## atomic F adsorbed on hydroxylated monoclinic HfO2(-111), with 2.3 terminal OH, 2.3 bridging OH and 2.3 H2O per nm², coverage 0.76 per nm²
RPBE-D3//r2SCAN+rVV10 results
remark: not checked against measurements
adsorption energy (negative if bound): -2.52 eV
adsorption energy (against half a free F2 molecule): -1.54 eV

## Ti(OiPr)4 adsorbed on bare rutile SnO2(110), coverage 0.58 per nm², intact
r2SCAN+rVV10 results
deformation energy of the surface: 0.52 eV
deformation energy of the adsorbate: 0.84 eV
interaction energy of the deformed adsorbate and surface: -4.78 eV
nonlocal dispersion term of the adsorption energy: -1.13 eV

## hydrogenated amorphous SiCN with 21 atomic percent hydrogen (simulated as Si46N32C26H28), reaction Si-C + H2O → Si-OH + H-C of one molecule with one Si-C bond, at one 2.08 Å bond picked as typical, with the attacked Si bonded to 1 H, 1 N and 2 C, and the leaving C to 1 H and 3 Si at angles of 93°, 120° and 138° to the bond
rev-vdW-DF2 on r2SCAN+rVV10 geometries results
remark: barely checked against measurements; the glass is a bond-switching model; this glass's gap and easiest reactions may be those of defects; probably about 0.2 eV too low, to judge by coupled cluster on molecules
transition-state energy (relative to the free gas and the empty glass): 1.50 eV
activation barrier (from the molecule's lowest state beside the bond): 1.15 eV

## interstitial H in the Si3N4/Si(001) interface region, 1.6 Å into the Si from interface 2, bonded to 2 Si at charge +1, bonded to 1 Si at charge -1
r²SCAN results
remark: one site in one model; one charge is only metastable; the same calculation in HSE06 missed its lab check
transition level above valence band of Si (+1/0): 0.93 eV
transition level above valence band of Si (+1/-1): 0.84 eV

## Ni(CO)4 adsorbed on the Si-precovered (2.6 nm⁻²), Ni/Si-terminated (111) surface of NiSi, 1.16 nm² cell
r2SCAN+rVV10//rev-vdW-DF2 results
remark: the same calculation in rev-vdW-DF2 missed its lab check on clean surfaces
adsorption energy (negative if bound): -0.45 eV

## gaseous SiEtF, name: ethylfluorosilicon
CCSD(T)//ωB97X-D3(BJ) results
adiabatic electron affinity: 0.44 eV

## antiparallel ZrSe2 bilayer undergoing an interlayer translation from the AbC AcB to the AbC BaC registry, under a vertical pressure of 8 GPa, sites lettered from the bottom, anions in capitals
optB86b-vdW results
remark: not checked against measurements
lattice constant (fixed at the lone layer's): 3.763 Å
change in the electrostatic potential step (vacuum above minus below): -170.2 mV
switchable 2D polarization (half the magnitude of the change in the vertical dipole per area): 0.754 pC/m
2D elastic constant C11 of one layer: 67.9 N/m
2D elastic constant C12 of one layer: 13.0 N/m

## otherwise H-covered Ge(001)-2×1, reaction CH3* + H* → CH4(g) (recombinative desorption) at the two atoms of one dimer (Ge-CH3 and Ge-H), 2.56 nm² cell
r2SCAN+rVV10 results
C-H distance at the transition state (a bond that the reaction forms): 1.49 Å
Ge-C distance at the transition state (a bond that the reaction breaks): 2.20 Å
Ge-H distance at the transition state (a bond that the reaction breaks): 1.92 Å
lower bound on the transition state's imaginary frequency: 1312 cm-1

## hexagonal wurtzite AlN with a cation-site Mg fraction of 4.17% and an anion-site O fraction of 4.17%, stress-free, one quasi-random Al46Mg2N46O2 cell
r2SCAN+rVV10 results
density: 3.260 g/cm³
effective polar phonon frequency (perpendicular to c): 671 cm-1
effective polar phonon frequency (along c): 607 cm-1

## In-Ga-Zn oxide (amorphous, 1:4:1 metal atomic ratio), In atom (bonded to 5 O at 2.03 to 2.27 Å) (the lower in coupling of 2 such), defect-free, quenched sample 2
HSE06 on r2SCAN geometries results
remark: such values missed their lab check, which had only other elements; a learned potential made the glass
quadrupole coupling C_Q of ¹¹⁵In: -313 MHz

## reactant complex of the gas-phase reaction HfCpCl3 + cyclo[OSiH2OSiH2] → Hf(OSiH2OSiH2Cl)CpCl2, singlet; second reactant: a molecular model of a siloxane ring of two Si; surface modeled: silica
ωB97X-D3(BJ) results
Hf-Cl distance (bond that the reaction breaks): 2.46 Å
Hf-Cl Mayer bond order (bond that the reaction breaks): 0.82
Si-O distance (bond that the reaction breaks): 1.71 Å
Si-O Mayer bond order (bond that the reaction breaks): 0.83
Hf-O distance (bond that the reaction forms): 2.18 Å
Hf-O Mayer bond order (bond that the reaction forms): 0.40

## TMIn on the bare AlN(10-10) surface, coverage 1.08 per nm², reacted: split into InCH3 (on N) and 2 × CH3 (on Al), 2 In-C bonds opened
RPBE-D3//r2SCAN+rVV10 results
remark: not checked against measurements; other products may be lower
reactive adsorption energy from the gas (negative if exothermic): -2.58 eV